Task: estimate the r2SCAN result for tetragonal BaPtSn2Ge (barium platinum tin germanide) [I4mm].
Answer: interband imaginary permittivity ε″ at 3 eV 15 and interband imaginary permittivity ε″ at 5 eV 6.5

Q: What does r2SCAN+rVV10 give for orthorhombic FrCoS2 (francium cobalt sulfide) [Immm]?
A: The total spin moment M_spin with spin–orbit coupling (SOC) is 0.62 μB per formula unit.

Q: What does r2SCAN give for triclinic gadolinium bromide tungstate [P-1]?
A: The conduction-band density-of-states effective mass is 2.0 m₀, the Nc at 300 K is 7.2e+19 per cm³, the E(next same-spin CB) − E(lowest CB) is 0.04 eV, the energy of the opposite-spin conduction band minimum above the CBM is 0.03 eV, the effective hole mass is 1.2 m₀ and the valence-band density-of-states effective mass is 4.2 m₀.

Task: estimate the r2SCAN result for tetragonal Sr2MgF6 (strontium magnesium fluoride) [I4/mmm].
Answer: F 2p PDOS per atom integrated over occupied states 5.8 and occupied F 2p band centre relative to the VBM -1.22 eV

Q: What does r2SCAN+rVV10 give for monoclinic Ba4AsSBr2 [P2/m]?
A: The volume per atom is 36 Å³ per atom.

Q: What does r2SCAN+rVV10 give for triclinic HgAlCl5 (mercury aluminum chloride) [P-1]?
A: The volume per atom is 28 Å³ per atom.

Task: estimate the r2SCAN result for cubic La17Al4Si9N33 [F-43m].
Answer: average Bader volume of La 19.4 Å³, average Bader volume of Al 3.8 Å³, average Bader volume of Si 3.3 Å³ and average Bader volume of N 16.3 Å³

Task: estimate the r2SCAN+rVV10 result for cubic ZnMnCr4Te8 (zinc manganese chromium telluride) [F-43m].
Answer: Zn 3d PDOS per atom integrated over occupied states 10, occupied Zn 3d band centre relative to the VBM -7.74 eV, Mn 3d PDOS per atom integrated over occupied states 5.4, occupied Mn 3d band centre relative to the VBM -3.99 eV, Cr 3d PDOS per atom integrated over occupied states 4.8 and occupied Cr 3d band centre relative to the VBM -2.63 eV

Task: estimate the r2SCAN result for tetragonal Ca2MnIr3Si4 (calcium manganese iridium silicide) [P-4m2].
Answer: principal component of the electric field gradient at the calcium site 1.17 ×10²¹ V/m², EFG asymmetry parameter η at the Ca site 0.01, Ca quadrupolar coupling magnitude 1.15 MHz, frequency of the uppermost Ca NQR line 0.247 MHz, principal component of the electric field gradient at the manganese site 2.35 ×10²¹ V/m² and EFG asymmetry parameter η at the Mn site 0.00

Task: estimate the r2SCAN result for rhombohedral BaAgZn2 intermetallic [R-3m].
Answer: enthalpy of formation -0.2 eV atom⁻¹

Task: estimate the r2SCAN result for LaCoNi2 [R-3m].
Answer: stiffness coefficient c11 182 GPa, stiffness coefficient c12 66.6 GPa, stiffness coefficient c13 60.7 GPa, stiffness coefficient c33 146 GPa, stiffness coefficient c44 8.9 GPa and stiffness coefficient c14 6.7 GPa

Task: estimate the r2SCAN+U result for BaLa4Mn5O15 [C2/m].
Answer: computed full band gap of the gapped spin channel 3.67 eV

Task: estimate the r2SCAN+U shifted to the HSE06 gap result for SrFe(SeO4)2 [P-1].
Answer: refractive index in the long-wavelength limit 1.84, high-frequency relative permittivity 3.37, refractive index at a wavelength of 589 nm 1.87, long-wavelength Δn 0.055, 589 nm birefringence 0.061 and constringence 37

Q: What does r2SCAN+rVV10 give for monoclinic K2NpGeSe4 [P2/m]?
A: The hull distance is 56 meV per atom, the crystal binding energy relative to isolated atoms is 3.96 eV atom⁻¹, the crystal density is 5.16 g cm⁻³ and the formation enthalpy with spin-orbit coupling is -1.256 eV atom⁻¹.

Q: What does r2SCAN give for trigonal Li5In4 intermetallic [P-3m1]?
A: The interband imaginary permittivity ε″ at 3 eV is 25 and the interband imaginary permittivity ε″ at 5 eV is 2.9.

Q: What does r2SCAN give for Ta5GaAlSn [Fmmm]?
A: The Ta 5d projected DOS at the Fermi level (states/eV per Ta atom) is 0.78, the Ga 4s projected DOS at the Fermi level (states/eV per Ga atom) is 0.018, the Ga 4p projected DOS at the Fermi level (states/eV per Ga atom) is 0.16, the Al 3p projected DOS at the Fermi level (states/eV per Al atom) is 0.14, the Sn 5s projected DOS at the Fermi level (states/eV per Sn atom) is 0.021 and the Sn 5p projected DOS at the Fermi level (states/eV per Sn atom) is 0.13.